crystal, case, method, remark, C_Q(¹⁷O) [MHz]
amorphous phase of InGaZnO4 (270 K/ps quench), "O atom (bonded to 1 In and 3 Zn at 1.93 to 2.34 Å), pristine structure from quench run 6", LAK on r2SCAN geometries, such values missed their lab check; a learned potential made the glass, 2.56